DFT results

* HCaOCl [P6₃mc], P-on-O substitution, P doping level: 12.5%: DFT-r2SCAN length of lattice vector a 3.893 Å, c 10.38 Å, average distance from the dopant site to its nearest neighbor 1.384 Å, relative change in volume per atom 7.100 %
* ordered Ga₀.₂Al₀.₈N [C2/m]: DFT-PBE length of lattice vector a 9.644 Å, lattice parameter b 2.907 Å, c 7.125 Å, volumetric mass density 4.731 g/cm3, average nearest-neighbor distance ⟨dNN⟩ 2.035 Å, conventional unit-cell parameter β 119.5 deg